Crystal & Case & Theory & Remark & Result \\
\hline
O vacancy with 2 added H atoms near the amorphous HfO2/amorphous SiO2 interface & 0.8 Å into the amorphous SiO2 from interface 1 & HISS & one site in one model; the same calculation in HSE06 missed its lab check & ε(+2/0) − E_VBM, a-HfO2 3.57 eV \\
interstitial O atom in the vicinity of the a-HfO2/a-Al2O3 interface & 0.3 Å into the amorphous Al2O3 from interface 2, bonded to 2 Al + 1 Hf at charge 0, bonded to 2 Al + 1 Hf at charge -2 & DFT (r2SCAN) & one site in one model; includes a wider rearrangement of the stack; the defect moves or rebonds away from this site; not converged with the cell's size; the same calculation in HSE06 missed its lab check & ε(0/-2) − E_VBM, a-HfO2 1.15 eV \\